MS0 gives B₂NP(100) surface (Pmn2₁) (10.0 Å thick film) (remark: doubtful: it includes the strain energy of another functional's geometry) a γ_surf of -0.04 J m⁻². PBEsol predicts that CdSiN₂(010) surface (Pna2₁) (6.7 Å thick film) has a γ_surf of 1.86 J m⁻². PBEsol gives Pb₃CdS₄(100) surface (Imm2) (10.1 Å thick film) a γ_surf of 0.54 J m⁻². PBEsol predicts that Hf₅Rh₄Cu(110) surface (P4/mmm) (6.9 Å thick film) has a γ_surf of 1.78 J m⁻².